Ni2GeSi in P21/m | GGA-PBEsol | volume: 12.5 Å³ per atom
PdNi2Sn4 in P-1 | MACE-MPA-0 (machine-learned potential) | volume: 19.3 Å³ per atom
HgBiAs in P3m1 | PET-OMat-S (machine-learned potential) (remark: doubtful: it relaxed to a cell whose proportions differ from the given one's by over 8%) | volume: 29.6 Å³ per atom
PbGeO4 in Pnc2 | BLYP+D3(BJ) (remark: doubtful: it relaxed to a cell whose proportions differ from the given one's by over 8%) | volume: 12.0 Å³ per atom
Mo2SSe2Te in C2/m | rVV10 | volume: 22.1 Å³ per atom
Cd2OSe in Cmc21 | GGA-PBEsol | volume: 19.9 Å³ per atom
In5Ga3Te2Se6 in Cm | r2SCAN+D3(BJ) | volume: 29.3 Å³ per atom
Nb4CrN5 in I4/m | GGA-PBEsol | volume: 10.2 Å³ per atom
K2HfTiS4 in P2/m | PET-MAD-S 1.6 (machine-learned potential) | volume: 21.3 Å³ per atom
Ba4Zn6TlGaSn8 in I-42m | SOGGA11 | volume: 28.4 Å³ per atom
MnCrGa in Fmm2 | r²SCAN | volume: 11.8 Å³ per atom
BaSrCa2Sn2 in Pmn21 | GGA-PBEsol | volume: 35.2 Å³ per atom
Pd2Co2Ni2Si3 in Amm2 | r²SCAN (remark: doubtful: a missing or small moment may come from starting with too little spin, or none) | volume: 11.9 Å³ per atom
Ag3AuIn8 in Ibam | SevenNet-l3i5 (machine-learned potential) | volume: 23.5 Å³ per atom
PdSiS3 in C2/m | r2SCAN+rVV10 | volume: 20.7 Å³ per atom
AlGa5P2As4 in C2/m | r²SCAN | volume: 18.1 Å³ per atom
BaSr4Ca8 in C2/m | GGA-PBEsol | volume: 45.3 Å³ per atom
Ta4Nb5W in Amm2 | GGA-PBEsol | volume: 17.3 Å³ per atom
NbCo in Pnma | r2SCAN+rVV10 | volume: 14.0 Å³ per atom
W2Te3S in Cm | r2SCAN+rVV10 | volume: 24.0 Å³ per atom
Ta3NbMn2In2 in I4/mmm | r²SCAN | volume: 17.0 Å³ per atom
YZn2O6 in P-31m | SevenNet-l3i5 (machine-learned potential) (remark: doubtful: it relaxed to a cell whose proportions differ from the given one's by over 8%) | volume: 12.4 Å³ per atom
Au4Ag5 in I4/mmm | EAM (force field) | volume: 16.9 Å³ per atom
TaWGe in P-62m | PET-MAD-S 1.6 (machine-learned potential) | volume: 15.9 Å³ per atom
Ag3Au5Ga6 in Amm2 | r²SCAN | volume: 17.6 Å³ per atom
Zr2CoGe in P21/m | r²SCAN | volume: 17.8 Å³ per atom
CaMgSc2Zn4 in R-3m | r2SCAN+rVV10 | volume: 19.1 Å³ per atom
MnIr2Ga4 in C2/m | PET-OMat-S (machine-learned potential) | volume: 15.5 Å³ per atom
Ti2Cr2C3 in R-3m | GGA-PBEsol | volume: 10.0 Å³ per atom
In6AlGa3P10 in C2 | GGA-PBEsol (remark: doubtful: it relaxed to a cell whose proportions differ from the given one's by over 8%) | volume: 23.2 Å³ per atom
ScIn2Al2N5 in Cm | r2SCAN+SOC | volume: 13.1 Å³ per atom
Sc3Pd2Cu in P-3m1 | MACE-MPA-0 (machine-learned potential) | volume: 17.9 Å³ per atom